First-principles data

GW (G₀W₀@PBEsol) run on PdPt7 (space group Fm-3m), pressurized to 12 GPa finished: calculated Eg = 0.00 eV
r2SCAN+D3(BJ) run on ordered In0.75Ga0.25S (space group Cm), under biaxial strain of +2% in the (100) plane finished: calculated Eg = 0.88 eV
DFT (PBEsol) run on Ga3Ca3Si2SbO14 (space group P321), biaxially strained by +3% in the (0001) plane, cell otherwise fixed finished: calculated Eg = 3.25 eV
evGW0@r2SCAN run on tetragonal CaTiO3 (space group I4/mcm) finished: calculated Eg = 4.42 eV [expt.: CaTiO3 (Pnma): band gap 3.5 eV (powder)]